Calculated properties

Sr2CaLaTe4 [P2/m] / r2SCAN+rVV10 / real part of the dielectric constant at a wavelength of 633 nm: 4.6 / Im(ε) at 633 nm: 0.55
HoGa3 [R-3m] / r2SCAN meta-GGA / hyperbolic bandwidth: 0.00 eV / avg. Im ε_inter for λ from 800 to 2500 nm: 68
orthorhombic FeRu6Al5 [Cmmm] / r2SCAN meta-GGA / Fe 3d contribution to N(E_F) in states per eV per Fe atom: 0.38 / Ru 4d contribution to N(E_F) in states per eV per Ru atom: 1.07 / Al 3p contribution to N(E_F) in states per eV per Al atom: 0.13
orthorhombic Ca3Al2Sn2 [Immm] / r2SCAN meta-GGA / density of states at the Fermi energy including spin-orbit interaction: 0.27 per eV per atom
KDyO2 [R-3m] / r2SCAN meta-GGA / m_h* (ab plane): 1.5 m0 / m_h* along c: 7.1 m0
monoclinic Hf4Mn3Ni [P2/m] / r2SCAN meta-GGA / formation enthalpy: -0.1 eV/atom
orthorhombic Sc2MgIn5 [Pbam] / r2SCAN meta-GGA / C11: 125 GPa / C12: 37.6 GPa / C13: 38.4 GPa / C22: 120 GPa / C23: 41.4 GPa / C33: 116 GPa
triclinic C15H18FeLiN [P-1] / r2SCAN+rVV10 / electron DOS mass m_de: 9.8 m0 / effective DOS N_c (T = 300 K): 7.7e+20 cm^-3 / energy distance from the lowest conduction band to the next: 0.01 eV / density-of-states mass m_d* for holes: 18 m0 / N_v at 300 K: 2e+21 cm^-3 / energy spacing of the two uppermost valence bands: 0.08 eV
FeSbS [P21/c] / r2SCAN meta-GGA / electric field gradient (EFG) V_zz at sulfur nuclei: -4.18 ×10²¹ V/m² / η of the EFG at S: 0.26 / magnitude of e²qQ/h at the S site: 7.02 MHz / position of the highest-frequency peak in the sulfur NQR spectrum: 3.55 MHz
monoclinic LaCuGe3 [P2/m] / r2SCAN meta-GGA / density of states at the Fermi level: 0.22 per eV per atom
tetragonal SrCaW2O8 [I-4m2] / r2SCAN+SOC / valence-band spin splitting: 0.00 meV / conduction band spin-splitting energy: 0.00 meV
orthorhombic Mg6Rh5Pt [Immm] / r2SCAN meta-GGA / formation enthalpy: -0.6 eV/atom
rhombohedral SrNiCu2 [R3m] / r2SCAN meta-GGA / volume: 19 Å3/atom
triclinic C6H4FeN3O4S [P-1] / r2SCAN+rVV10 / conduction-band effective mass: 19.00 m0
orthorhombic SrAg4Si2 [Cmmm] / r2SCAN meta-GGA / formation enthalpy: -0.2 eV/atom
triclinic La13Al2 [P-1] / r2SCAN meta-GGA / density of states at the Fermi level: 1.11 per eV per atom
monoclinic Co6Ni3Ir [P21/m] / r2SCAN meta-GGA / average Co Bader charge: 0.18 e / average Ni Bader charge: -0.11 e / average Ir Bader charge: -0.73 e
La2Ru2Ga [Cmce] / r2SCAN meta-GGA / electric field gradient (EFG) V_zz at lanthanum nuclei: -10.9 ×10²¹ V/m² / η of the EFG at La: 0.24 / magnitude of e²qQ/h at the La site: 54.1 MHz / position of the highest-frequency peak in the lanthanum NQR spectrum: 11.5 MHz / electric field gradient (EFG) V_zz at ruthenium nuclei: -15.2 ×10²¹ V/m² / η of the EFG at Ru: 0.43
Ba4AlBi4 [P42/nmc] / r2SCAN+rVV10 / density of states at the Fermi level: 0.60 per eV per atom
monoclinic ThB4O8 [C2/c] / r2SCAN meta-GGA / oxygen 2p occupation number per atom: 4.8 / occupied O 2p band center relative to the valence band maximum: -3.29 eV
monoclinic Ba4IrAg2 [C2/m] / r2SCAN meta-GGA / unscreened free-electron (Drude) plasma energy: 2.30 eV / minimum principal-axis bare plasma energy ħω_p,min: 1.81 eV / energy of the lowest plasmon mode: 7.84 eV / opaque-surface solar absorptance α_sol: 52 % / luminous transmittance of a 10 nm thick film: 37 % / hyperbolic bandwidth: 0.00 eV
monoclinic Eu2GeSe4 [P21] / r2SCAN+rVV10 / band gap pressure coefficient: 9.7 meV/GPa / theoretical band gap volume deformation potential: -0.35 eV / theoretical logarithmic volume derivative of the minimum direct bandgap: -0.39 eV / logarithmic derivative of the magnetic moment with respect to volume: 0.01 / bulk modulus of elasticity: 36.1 GPa
rhombohedral NiTiF6 [R-3] / r2SCAN+U / maximum sphere-projected spin moment: 1.76 μ_B
cubic HfPdCu4 [F-43m] / r2SCAN meta-GGA / interband imaginary permittivity ε″ at 3 eV: 13 / interband imaginary permittivity ε″ at 5 eV: 8.9
tetragonal NaMoCl6 [P42/m] / r2SCAN+U+rVV10 / formation energy relative to the convex hull: 24 meV/atom / density ρ: 2.74 g/cm^3
triclinic C12H16F4O4 [P-1] / HSE06 hybrid DFT / theoretical bandgap energy: 6.8 eV
monoclinic Sc6GeTe3Se2 [C2/m] / r2SCAN meta-GGA / real part of the dielectric constant at a wavelength of 633 nm: 4.7 / Im(ε) at 633 nm: 7.4
tetragonal LaCuGa3 [I4mm] / r2SCAN meta-GGA / bulk modulus B: 87 GPa
Ag5Rh2F12 [C2/m] / r2SCAN meta-GGA / conduction-band effective mass: 7.00 m0
tetragonal Rb2Ca2BiP [P4mm] / r2SCAN+rVV10 / average Rb Bader charge: 0.72 e / average Ca Bader charge: 1.36 e / average Bi Bader charge: -2.03 e / average P Bader charge: -2.13 e
tetragonal ScZr2Nb [P4/mmm] / r2SCAN meta-GGA / volume: 22 Å3/atom
tetragonal WNi6Au [P4/mmm] / r2SCAN meta-GGA / plasma energy: 2.96 eV / v_F,rms: 3.34 ×10⁵ m/s / ρ_0λ product: 20.2 ×10⁻¹⁶ Ω m² / ħω_p,min: 1.65 eV / ħω_p (max): 3.43 eV / ρ × λ (best axis): 15.5 ×10⁻¹⁶ Ω m²